Relaxed structures from a DFT study of Ga on As's site near the interface of Al2O3 on cation-terminated In0.5Ga0.5As(001)

They can include metastable forms and reference structures, such as a clean host or a free molecule. Learned potentials proposed many of the starting structures, and made any amorphous part.

A periodic cell (Al58As47Ga29H2In28O98, charge +4), relaxed in r2SCAN:
262
Lattice="11.849 0 0 0 11.7451 0 0.4268 0.5867 31.418" pbc="T T T"
In 0.496 0.111 0.022
Ga 9.132 3.12 0.089
O 7.916 10.604 0.129
Ga 2.664 3.293 0.189
In 11.474 6.585 0.263
In 6.165 0.056 0.45
Ga 2.955 9.163 0.849
Ga 9.005 9.276 0.82
As 4.42 4.709 1.517
As 7.698 1.795 1.669
As 10.296 4.697 1.664
As 7.573 7.447 1.738
As 1.718 1.656 1.836
As 1.603 7.447 1.824
As 10.598 10.755 1.909
As 4.471 10.612 2.02
In 0.078 3.203 3.115
In 5.975 3.254 3.072
Ga 9.069 0.352 3.227
Ga 3.161 6.06 3.178
Ga 8.929 6.055 3.228
In 6.052 8.935 3.274
In 0.159 9.081 3.313
Ga 3.055 0.328 3.39
As 1.723 4.634 4.624
As 7.67 10.529 4.625
As 4.487 1.805 4.715
As 10.341 1.836 4.723
As 7.559 4.627 4.692
As 4.369 7.584 4.736
As 10.32 7.579 4.666
As 1.722 10.545 4.799
In 6.078 0.237 6.113
In 0.146 6.125 6.101
Ga 9 9.068 6.132
In 11.922 0.304 6.156
Ga 3.073 3.212 6.153
Ga 8.958 3.224 6.18
In 6.023 6.128 6.164
Ga 3.074 9.072 6.225
As 7.607 1.737 7.635
As 1.683 1.776 7.617
As 4.396 4.687 7.63
As 10.342 4.711 7.597
As 1.668 7.618 7.64
As 7.605 7.642 7.609
As 4.44 10.581 7.628
As 10.324 10.559 7.608
Ga 8.995 6.172 9.049
Ga 3.061 0.306 9.059
Ga 8.98 0.26 9.084
In 6.01 3.208 9.086
In 11.936 3.231 9.083
Ga 3.046 6.139 9.076
In 6.021 9.094 9.096
In 11.912 9.094 9.085
As 7.62 4.715 10.514
As 4.415 7.59 10.537
As 1.661 10.609 10.511
As 10.338 1.747 10.551
As 4.387 1.776 10.566
As 1.655 4.73 10.561
As 10.337 7.602 10.563
As 7.604 10.568 10.57
Ga 3.011 9.084 11.886
In 6.041 0.338 12.015
In 11.961 0.315 12.049
Ga 8.97 3.235 11.967
Ga 3.022 3.268 11.996
In 6.059 6.159 12.025
Ga 8.958 9.052 11.991
In 11.938 6.166 12.08
As 4.376 10.519 13.314
As 10.323 10.517 13.43
As 1.666 1.877 13.544
As 7.598 1.863 13.489
As 10.345 4.632 13.523
As 4.419 4.698 13.487
As 7.649 7.597 13.55
As 1.684 7.715 13.501
Ga 3.053 11.977 14.741
Ga 8.972 0.287 14.798
In 5.958 9.13 14.836
Ga 3.195 6.327 14.887
In 5.972 3.272 15.046
Ga 8.956 6.015 15.016
In 11.839 9.076 15.008
In 11.708 3.065 15.164
Ga 1.571 4.867 15.975
As 1.587 10.736 16.246
As 7.538 10.673 16.19
As 4.628 1.351 16.27
As 4.541 7.638 16.43
As 10.237 1.475 16.545
As 7.633 4.589 16.578
As 10.352 7.47 16.573
Ga 2.846 9.032 17.411
Ga 8.767 9.132 17.563
In 6.425 6.489 17.878
Ga 8.866 2.858 18.038
In 0.352 0.504 18.057
Ga 3.421 2 18.171
O 1.471 7.981 18.176
In 6.349 12.016 18.159
O 1.606 2.161 18.538
In 11.923 6.425 18.496
O 7.368 8.236 18.451
O 7.874 1.521 18.95
O 4.455 3.272 19.003
H 9.704 3.741 18.993
O 2.82 10.024 19.066
O 8.737 10.26 19.116
O 3.447 6.006 19.478
O 4.063 0.816 19.558
Al 1.353 9.033 19.599
O 5.754 10.443 19.648
O 0.703 4.737 19.665
Al 4.627 4.807 19.803
O 6.119 5.816 19.827
Al 7.226 9.386 19.83
O 11.487 9.352 19.833
Al 1.166 3.054 20.02
O 11.689 11.788 19.988
Al 3.998 10.862 20.13
Al 10.197 10.705 20.164
O 11.671 6.971 20.525
Al 4.425 2.281 20.709
Al 8.027 1.484 20.791
O 11.498 2.578 20.785
O 6.289 2.177 20.938
O 2.239 8.286 20.923
Al 3.124 6.799 20.956
O 9.604 0.538 21.122
O 2.609 2.997 21.058
O 7.161 8.27 21.226
Al 0.45 5.526 21.26
O 4.786 4.026 21.419
Al 6.212 6.729 21.398
Al 10.979 8.4 21.389
O 9.557 9.575 21.398
O 8.574 3.121 21.501
Al 11.458 0.922 21.681
O 3.189 10.598 21.754
Al 10.306 3.317 21.944
O 2.117 5.666 21.938
O 7.379 11.901 21.93
Al 6.739 3.698 21.954
O 4.552 6.932 21.978
O 4.336 1.111 22.166
O 10.957 4.937 22.246
O 1.297 0.95 22.388
O 6.941 5.455 22.39
Al 2.176 9.226 22.45
Al 3.063 4.119 22.453
O 9.896 7.442 22.505
Al 8.485 8.586 22.532
O 0.359 9.081 22.523
Al 6.02 1.05 22.655
Al 9.011 11.508 22.838
Al 2.874 12.041 22.865
O 10.891 11.45 23.02
O 11.045 2.295 23.198
O 6.529 2.682 23.382
Al 10.282 6.072 23.524
O 1.619 3.775 23.608
O 2.901 8.107 23.629
O 4.168 4.764 23.709
O 8.586 9.984 23.698
Al 1.11 2.073 23.805
Al 3.837 6.576 23.837
Al 11.849 10.258 23.828
O 7.621 7.709 23.854
O 8.857 1.199 23.951
O 1.86 10.376 24.029
Al 7.26 6.016 24.086
O 8.958 5.199 24.254
O 2.841 1.3 24.36
O 11.787 6.385 24.432
O 6.208 12.192 24.401
Al 7.35 1.783 24.64
Al 1.205 5.133 24.748
O 5.336 6.821 24.725
Al 10.346 1.683 24.895
Al 8.212 8.949 25.125
Al 2.451 9.01 25.092
O 12.125 1.456 25.223
Al 5.064 4.609 25.244
O 11.065 9.574 25.237
O 6.818 4.767 25.26
O 2.659 5.964 25.261
O 6.398 9.544 25.413
O 9.515 7.571 25.551
Al 8.566 4.144 25.709
Al 11.447 7.791 25.708
O 10.274 3.361 25.757
Al 3.724 1.448 25.898
Al 5.442 8.159 25.906
Al 6.107 11.213 25.88
O 4.663 3.001 25.975
O 7.863 2.525 26.101
O 1.29 8.34 26.204
O 3.775 8.766 26.205
O 9.782 0.5 26.262
O 1.07 4.308 26.317
O 4.599 11.79 26.56
O 8.635 9.699 26.72
Al 10.321 10.512 26.711
Al 0.765 1.057 26.841
O 4.57 5.343 26.9
Al 2.658 5.106 27.031
O 11.185 6.574 27.045
O 2.422 1.486 27.133
Al 11.442 3.674 27.084
Al 9.42 6.646 27.053
O 6.623 7.458 27.082
O 12.123 11.183 27.066
O 6.973 12.051 27.22
O 8.78 5.026 27.259
Al 8.494 1.258 27.366
Al 2.64 8.101 27.588
Al 4.898 3.655 27.745
O 11.584 2.081 27.874
O 1.959 6.459 27.985
Al 5.643 6.317 28.117
Al 7.678 8.817 28.051
O 3.14 3.808 28.222
O 10.861 9.443 28.218
Al 12.148 6.208 28.441
O 4.213 7.56 28.388
Al 5.442 12.107 28.366
O 4.948 2.09 28.489
O 6.319 4.598 28.473
O 8.907 7.446 28.475
O 6.113 9.698 28.463
O 8.887 2.641 28.56
Al 0.395 10.418 28.619
Al 8.066 4.196 28.714
O 11.771 4.501 28.686
O 1.992 9.525 28.689
Al 3.116 1.95 28.76
O 9.261 12.017 28.803
Al 10.543 1.436 29.209
O 3.74 11.903 29.166
Al 5.228 8.551 29.43
Al 10.037 8.459 29.464
O 8.478 9.473 29.556
O 6.21 7.091 29.749
O 11.471 7.173 29.685
O 11.764 11.781 29.72
Al 3.055 10.465 29.761
Al 8.097 11.135 29.776
O 6.547 12.018 29.842
O 1.766 2.145 29.946
Al 0.653 3.536 30.005
O 8.36 4.723 30.441
O 10.921 2.672 30.58
O 4.21 9.368 30.587
H 4.184 3.268 30.685
O 1.493 4.648 31.079
O 10.505 8.794 31.199
O 2.17 10.77 31.261
In 6.991 6.188 31.409

A periodic cell (Al58As47Ga29H2In28O98, charge +4), relaxed in r2SCAN:
262
Lattice="11.849 0 0 0 11.7451 0 0.4268 0.5867 31.418" pbc="T T T"
In 6.563 5.635 0.011
In 0.497 0.102 0.056
Ga 9.123 3.134 0.105
O 7.919 10.603 0.145
Ga 2.692 3.323 0.235
In 11.461 6.607 0.278
In 6.162 0.059 0.458
Ga 2.941 9.161 0.851
Ga 9.015 9.282 0.86
As 4.407 4.762 1.499
As 7.669 1.819 1.652
As 10.278 4.72 1.658
As 7.559 7.478 1.735
As 1.708 1.675 1.815
As 1.573 7.472 1.829
As 10.582 10.799 1.885
As 4.442 10.637 1.996
In 5.94 3.281 3.041
In 0.073 3.227 3.087
Ga 9.043 0.385 3.2
Ga 3.131 6.094 3.166
Ga 8.902 6.082 3.221
In 6.019 8.97 3.251
In 0.112 9.126 3.292
Ga 3.03 0.36 3.37
As 1.706 4.651 4.608
As 10.309 7.596 4.647
As 7.653 10.556 4.594
As 4.479 1.821 4.693
As 10.325 1.864 4.695
As 7.532 4.642 4.669
As 4.35 7.614 4.715
As 1.704 10.566 4.774
In 6.056 0.265 6.074
In 11.899 0.328 6.109
Ga 3.051 3.238 6.104
Ga 8.93 3.251 6.139
In 0.11 6.15 6.055
In 5.993 6.158 6.119
Ga 8.972 9.097 6.079
Ga 3.046 9.106 6.186
As 7.598 1.747 7.611
As 1.677 1.784 7.584
As 4.39 4.699 7.599
As 10.323 4.729 7.573
As 1.655 7.626 7.604
As 7.591 7.658 7.579
As 4.431 10.597 7.602
As 10.306 10.577 7.576
Ga 3.046 0.325 9.009
Ga 8.96 0.281 9.038
In 5.986 3.225 9.027
In 11.901 3.24 9.009
Ga 3.03 6.165 9.012
Ga 8.964 6.197 9.001
In 5.999 9.113 9.042
In 11.889 9.107 9.014
As 4.389 1.782 10.539
As 10.32 1.774 10.52
As 1.641 4.73 10.499
As 7.592 4.731 10.488
As 4.391 7.609 10.504
As 10.315 7.632 10.532
As 1.64 10.612 10.467
As 7.584 10.578 10.539
Ga 2.996 9.113 11.832
Ga 3.003 3.285 11.9
Ga 8.938 3.256 11.911
Ga 8.935 9.085 11.941
In 11.936 0.331 11.965
In 6.031 0.352 11.977
In 6.01 6.178 11.968
In 11.923 6.176 11.974
As 4.359 10.53 13.29
As 10.271 10.594 13.389
As 1.712 1.849 13.476
As 7.58 1.901 13.465
As 4.375 4.678 13.473
As 10.327 4.691 13.476
As 7.612 7.613 13.506
As 1.608 7.74 13.45
Ga 3.272 6.465 14.633
Ga 3.058 11.975 14.735
Ga 8.95 0.36 14.794
In 5.937 9.149 14.795
In 11.673 2.963 14.851
Ga 8.85 5.994 14.931
In 11.81 9.182 14.911
In 5.944 3.275 15.025
As 1.552 10.764 16.246
As 7.408 10.82 16.162
As 4.602 1.376 16.267
As 4.49 7.609 16.402
As 10.138 7.678 16.374
As 10.287 1.582 16.56
As 7.617 4.581 16.564
Ga 2.856 9.095 17.36
Ga 8.617 9.267 17.44
In 6.439 6.503 17.823
In 0.313 0.492 18.085
Ga 8.872 2.908 18.064
In 6.288 0.352 18.203
Ga 3.422 2.001 18.165
Ga 2.019 5.308 18.204
O 1.574 7.997 18.242
O 7.31 8.28 18.392
In 11.437 7.291 18.5
O 1.644 2.025 18.669
O 7.906 1.526 18.95
O 4.407 3.304 19.024
H 9.647 3.806 19.056
O 2.905 10.077 19.058
O 8.738 10.245 19.099
O 4.173 0.83 19.543
O 3.399 5.931 19.508
Al 1.482 9.129 19.621
O 0.929 4.578 19.744
O 11.525 9.199 19.696
O 5.787 10.45 19.685
O 6.1 5.87 19.798
Al 7.23 9.376 19.809
Al 4.698 4.79 19.855
O 11.739 11.622 20.036
Al 1.229 2.887 20.165
Al 10.172 10.663 20.155
Al 4.068 10.888 20.163
O 11.651 6.883 20.524
Al 4.468 2.264 20.744
Al 8.049 1.461 20.788
O 11.497 2.474 20.799
O 6.323 2.185 20.926
O 2.27 8.284 20.933
Al 3.124 6.789 21.023
O 9.619 0.479 21.108
O 2.685 2.891 21.172
Al 0.484 5.442 21.219
O 7.211 8.25 21.197
O 9.632 9.476 21.348
O 4.821 4.018 21.444
Al 6.254 6.727 21.401
Al 11.024 8.325 21.438
O 8.607 3.077 21.526
Al 11.459 0.84 21.715
O 3.196 10.587 21.748
O 4.587 6.91 21.942
O 7.403 11.888 21.932
Al 10.333 3.26 21.97
Al 6.795 3.663 21.984
O 2.136 5.638 21.958
O 4.392 1.035 22.157
O 10.994 4.88 22.23
O 1.305 0.904 22.401
O 6.976 5.431 22.37
Al 3.082 4.087 22.511
O 9.935 7.394 22.529
Al 8.523 8.545 22.517
O 0.393 9.089 22.49
Al 2.21 9.223 22.474
Al 6.053 1.001 22.696
Al 9.012 11.505 22.873
Al 2.9 12.028 22.875
O 10.886 11.402 23.03
O 11.068 2.248 23.22
O 6.544 2.641 23.396
Al 10.311 6.009 23.53
O 1.624 3.748 23.626
O 2.92 8.079 23.626
O 4.191 4.747 23.737
O 8.607 9.948 23.66
Al 1.122 2.039 23.829
O 7.64 7.679 23.819
Al 11.864 10.233 23.846
Al 3.833 6.546 23.913
O 8.873 1.19 23.963
O 1.878 10.345 24.033
Al 7.278 5.993 24.084
O 8.971 5.152 24.236
O 2.868 1.293 24.354
O 11.798 6.35 24.437
O 6.248 12.148 24.413
Al 7.363 1.755 24.677
O 5.36 6.82 24.719
Al 1.207 5.103 24.776
Al 10.358 1.666 24.939
Al 8.221 8.919 25.113
Al 2.461 8.98 25.106
O 12.14 1.409 25.235
O 6.838 4.744 25.25
O 11.067 9.54 25.232
Al 5.093 4.562 25.27
O 2.656 5.952 25.266
O 6.413 9.514 25.386
O 9.514 7.537 25.548
Al 8.588 4.127 25.724
Al 11.447 7.762 25.723
O 10.302 3.353 25.762
Al 3.738 1.42 25.919
Al 5.456 8.144 25.922
Al 6.126 11.172 25.905
O 4.695 2.96 25.979
O 7.888 2.515 26.112
O 1.292 8.312 26.198
O 3.783 8.736 26.205
O 1.088 4.278 26.334
O 9.781 12.226 26.272
O 4.604 11.75 26.543
O 8.636 9.684 26.698
Al 10.323 10.494 26.726
Al 0.773 1.03 26.868
O 4.578 5.318 26.89
O 2.43 1.47 27.134
Al 11.454 3.659 27.114
Al 2.668 5.082 27.062
O 11.189 6.55 27.054
Al 9.421 6.634 27.07
O 6.64 7.431 27.071
O 12.132 11.151 27.063
O 6.983 12.043 27.216
O 8.782 5.017 27.263
Al 8.503 1.251 27.402
Al 2.643 8.079 27.606
Al 4.911 3.629 27.765
O 11.572 2.055 27.868
O 1.956 6.441 27.988
Al 7.671 8.811 28.047
Al 5.656 6.303 28.126
O 3.159 3.786 28.225
O 10.853 9.432 28.216
O 4.219 7.53 28.379
O 6.078 9.682 28.397
Al 5.451 12.069 28.383
O 4.955 2.056 28.483
O 6.32 4.586 28.471
Al 12.146 6.196 28.468
O 8.906 7.448 28.475
O 8.868 2.641 28.565
Al 0.394 10.397 28.632
Al 8.066 4.196 28.737
O 11.783 4.485 28.7
O 1.994 9.501 28.68
Al 3.12 1.928 28.78
O 9.277 12.018 28.819
Al 10.579 1.41 29.243
O 3.741 11.879 29.153
Al 5.226 8.546 29.419
Al 10.024 8.461 29.477
O 8.457 9.479 29.534
O 6.232 7.103 29.729
O 11.463 7.179 29.688
O 11.781 11.765 29.716
Al 3.05 10.449 29.763
Al 8.12 11.14 29.809
O 6.554 11.986 29.841
O 1.749 2.124 29.922
Al 0.666 3.53 30.042
O 8.36 4.745 30.441
O 10.923 2.671 30.585
O 4.209 9.355 30.576
H 4.162 3.255 30.692
O 1.518 4.659 31.071
O 10.494 8.815 31.191
O 2.155 10.755 31.242

A periodic cell (Al58As47Ga29H2In28O98, charge +3, net moment 1 μB), relaxed in r2SCAN:
262
Lattice="11.849 0 0 0 11.7451 0 0.4268 0.5867 31.418" pbc="T T T"
In 6.554 5.641 0.014
In 0.497 0.101 0.065
Ga 9.116 3.135 0.1
O 7.914 10.602 0.144
Ga 2.693 3.323 0.24
In 11.452 6.612 0.279
In 6.16 0.062 0.46
Ga 2.94 9.163 0.854
Ga 9.01 9.283 0.864
As 4.405 4.763 1.502
As 7.667 1.821 1.653
As 10.275 4.72 1.656
As 7.556 7.48 1.739
As 1.707 1.679 1.819
As 1.569 7.474 1.828
As 10.579 10.798 1.886
As 4.441 10.639 1.998
In 0.073 3.232 3.097
In 5.942 3.285 3.051
Ga 9.044 0.389 3.208
Ga 3.127 6.097 3.173
Ga 8.902 6.085 3.227
In 6.02 8.976 3.263
In 0.113 9.13 3.302
Ga 3.03 0.363 3.379
As 1.705 4.657 4.616
As 7.655 10.562 4.601
As 4.481 1.823 4.698
As 10.327 1.868 4.699
As 7.533 4.648 4.676
As 4.35 7.616 4.717
As 10.31 7.598 4.652
As 1.705 10.57 4.781
In 6.059 0.273 6.09
In 11.903 0.336 6.126
Ga 3.055 3.242 6.118
In 0.11 6.156 6.074
In 5.991 6.162 6.134
Ga 8.976 9.103 6.091
Ga 8.935 3.257 6.152
Ga 3.047 9.108 6.199
As 1.681 1.791 7.595
As 7.604 1.757 7.618
As 4.392 4.702 7.611
As 10.327 4.732 7.586
As 1.658 7.631 7.616
As 7.593 7.665 7.583
As 4.434 10.599 7.608
As 10.312 10.581 7.584
Ga 3.053 0.328 9.025
In 5.998 3.236 9.049
In 11.913 3.252 9.037
Ga 3.023 6.161 9.033
Ga 8.966 6.207 9.018
In 11.9 9.12 9.039
Ga 8.972 0.295 9.053
In 6.006 9.121 9.058
As 4.399 1.788 10.541
As 10.328 1.781 10.532
As 1.644 4.738 10.53
As 7.611 4.733 10.506
As 4.395 7.612 10.505
As 10.322 7.64 10.537
As 1.638 10.636 10.486
As 7.594 10.591 10.542
Ga 2.997 9.121 11.833
Ga 2.982 3.244 11.931
In 6.041 0.362 11.989
In 11.952 0.376 12.013
Ga 8.979 3.277 11.955
In 11.871 6.143 12.012
In 6.014 6.179 11.974
Ga 8.946 9.099 11.951
As 4.366 10.534 13.288
As 1.595 7.743 13.427
As 10.286 10.608 13.394
As 1.659 1.905 13.521
As 7.591 1.908 13.471
As 10.386 4.618 13.548
As 4.38 4.672 13.468
As 7.616 7.621 13.496
Ga 3.264 6.47 14.599
Ga 3.05 0.281 14.678
Ga 9.019 0.42 14.809
In 5.948 9.158 14.797
Ga 8.89 5.994 14.884
In 11.832 9.2 14.92
In 5.964 3.292 15.035
In 0.245 3.424 15.258
As 7.455 10.823 16.135
As 1.572 10.809 16.224
As 4.608 1.376 16.254
As 4.471 7.613 16.389
As 10.152 7.676 16.357
As 10.365 1.702 16.478
As 7.655 4.594 16.55
Ga 2.87 9.149 17.344
Ga 8.626 9.248 17.426
In 6.434 6.495 17.784
In 0.256 0.518 18.047
Ga 8.912 2.872 18.04
Ga 3.417 1.969 18.157
O 1.567 8.087 18.206
In 6.313 12.076 18.159
Ga 1.885 5.328 18.26
O 7.301 8.271 18.371
In 11.498 7.228 18.455
O 1.646 1.99 18.687
O 7.912 1.51 18.939
O 4.374 3.301 19.015
H 9.62 3.789 19.07
O 2.907 10.11 19.059
O 8.737 10.221 19.093
O 4.179 0.832 19.548
O 3.347 5.919 19.497
Al 1.463 9.175 19.603
O 11.501 9.169 19.701
O 5.79 10.444 19.679
O 0.923 4.518 19.791
Al 4.666 4.792 19.83
O 6.062 5.88 19.771
Al 7.224 9.361 19.788
O 11.752 11.587 20.021
Al 10.177 10.626 20.134
Al 1.235 2.832 20.188
Al 4.078 10.893 20.159
O 11.672 6.856 20.518
Al 4.472 2.266 20.727
Al 8.052 1.449 20.767
O 11.491 2.433 20.806
O 6.326 2.185 20.918
O 2.259 8.302 20.909
Al 3.102 6.799 21.007
O 9.622 0.454 21.095
O 2.69 2.868 21.191
Al 0.483 5.422 21.234
O 7.205 8.238 21.184
O 4.817 4.023 21.424
Al 6.237 6.719 21.374
Al 11.024 8.303 21.408
O 9.629 9.466 21.351
O 8.61 3.06 21.523
Al 11.46 0.796 21.685
O 3.202 10.59 21.754
O 4.571 6.907 21.927
O 7.406 11.888 21.925
Al 10.334 3.233 21.967
Al 6.797 3.659 21.965
O 2.137 5.641 21.967
O 4.399 1.04 22.154
O 10.989 4.857 22.233
O 1.299 0.892 22.391
O 6.971 5.43 22.35
Al 3.085 4.081 22.503
O 9.928 7.373 22.511
Al 8.52 8.534 22.503
O 0.382 9.07 22.483
Al 2.201 9.225 22.462
Al 6.059 1.006 22.682
Al 9.013 11.492 22.855
Al 2.907 12.04 22.857
O 10.886 11.393 23.026
O 11.068 2.25 23.237
O 6.551 2.645 23.387
Al 10.306 5.994 23.515
O 1.621 3.741 23.619
O 2.911 8.074 23.612
O 4.191 4.741 23.727
O 8.602 9.939 23.652
Al 1.103 2.032 23.816
O 7.637 7.673 23.815
Al 11.854 10.213 23.836
Al 3.826 6.541 23.884
O 8.878 1.175 23.958
O 1.858 10.328 24.033
Al 7.276 5.985 24.065
O 8.965 5.146 24.23
O 2.861 1.287 24.346
O 11.787 6.34 24.434
O 6.248 12.15 24.405
Al 7.37 1.752 24.66
O 5.346 6.817 24.706
Al 1.203 5.095 24.766
Al 10.356 1.663 24.936
Al 8.216 8.915 25.103
Al 2.449 8.965 25.094
O 12.139 1.407 25.237
O 6.83 4.749 25.244
O 11.058 9.532 25.23
Al 5.085 4.572 25.264
O 2.652 5.945 25.253
O 6.404 9.514 25.38
O 9.505 7.534 25.547
Al 8.58 4.126 25.721
Al 11.436 7.752 25.717
O 10.294 3.351 25.768
Al 3.733 1.421 25.909
Al 5.446 8.141 25.906
Al 6.125 11.176 25.895
O 4.683 2.967 25.974
O 7.882 2.512 26.099
O 1.282 8.301 26.194
O 3.772 8.73 26.197
O 1.082 4.276 26.328
O 9.778 12.225 26.274
O 4.604 11.755 26.536
O 8.628 9.683 26.689
Al 10.318 10.49 26.718
Al 0.772 1.025 26.865
O 4.568 5.323 26.887
O 2.429 1.467 27.129
Al 11.452 3.653 27.112
Al 2.66 5.08 27.053
O 11.178 6.545 27.053
Al 9.411 6.634 27.067
O 6.624 7.435 27.067
O 12.128 11.147 27.062
O 6.982 12.04 27.214
O 8.765 5.021 27.259
Al 8.498 1.256 27.4
Al 2.636 8.077 27.6
Al 4.902 3.63 27.759
O 11.57 2.049 27.868
O 1.948 6.439 27.982
Al 7.661 8.816 28.039
Al 5.644 6.307 28.124
O 3.151 3.785 28.22
O 10.845 9.432 28.212
O 4.208 7.533 28.382
O 6.068 9.687 28.395
Al 5.449 12.068 28.378
O 4.951 2.056 28.476
O 6.306 4.591 28.471
Al 12.139 6.193 28.466
O 8.894 7.451 28.47
O 8.841 2.648 28.557
Al 0.39 10.391 28.628
Al 8.051 4.202 28.735
O 11.781 4.481 28.698
O 1.99 9.499 28.678
Al 3.116 1.926 28.775
O 9.275 12.026 28.824
O 3.737 11.876 29.147
Al 10.594 1.395 29.248
Al 5.219 8.548 29.417
Al 10.014 8.462 29.473
O 8.449 9.485 29.524
O 6.225 7.106 29.727
O 11.456 7.178 29.684
O 11.785 11.756 29.718
Al 3.046 10.448 29.762
Al 8.116 11.145 29.809
O 6.549 11.989 29.84
O 1.744 2.118 29.917
Al 0.665 3.527 30.041
O 8.353 4.749 30.437
O 10.92 2.667 30.579
O 4.205 9.357 30.575
H 4.156 3.249 30.69
O 1.519 4.654 31.067
O 10.484 8.817 31.185
O 2.154 10.755 31.242
